We ran HSE06 hybrid DFT on LiAcI4 (C2/m) and found that its computed band gap is 3.31 eV. We ran r2SCAN+rVV10 on the potassium strontium cadmium antimonide KSr2Cd2Sb3 (No. 62) and found that its first-neighbor distance r(Cd–Sb) is 2.83 angstrom, its first-neighbor distance r(Sr–Sb) is 3.31 angstrom and its first-neighbor distance r(K–Sb) is 3.41 angstrom. When Sc11Ir4 (Fm-3m) is calculated with r2SCAN meta-GGA, the interband part of Im ε(ω) at a photon energy of 0.5 eV is 33, the interband part of Im ε(ω) at a photon energy of 0.75 eV is 38, the interband part of Im ε(ω) at a photon energy of 1 eV is 18, the interband part of Im ε(ω) at a photon energy of 1.25 eV is 16, the interband part of Im ε(ω) at a photon energy of 1.5 eV is 16 and the interband part of Im ε(ω) at a photon energy of 2 eV is 17. When Eu1 Ge2 O7 V1 (No. 5) is calculated with r2SCAN+U, the formation enthalpy is -2.39 eV per atom. We ran r2SCAN meta-GGA on Ca3 N1 Te1 (No. 221) and found that its electronic DOS at the Fermi energy is 0.31 per eV per atom. We ran r2SCAN meta-GGA on the chromium nickel antimonide CrNiSb2 (No. 164) (remark: metallic, and in good metals electrons carry most of the heat) and found that its Pugh ratio (K/G) is 1.83, its speed of longitudinal sound waves is 4.52 km/s, its vt is 2.54 km/s, its mean sound velocity vm is 2.83 km/s, its Debye temperature θD is 315 K and its minimal lattice thermal conductivity (k_min) is 0.75 W/(m K). When O1 Pa1 Rb1 S2 (No. 11) is calculated with r2SCAN meta-GGA, the r2SCAN band gap before spin-orbit correction is 2.52 eV. When the Ta-Fe-Pt compound Ta4FePt (No. 124) is calculated with r2SCAN meta-GGA, the logarithmic derivative of the magnetic moment with respect to volume is 5.17 and the bulk modulus (K) is 226 GPa.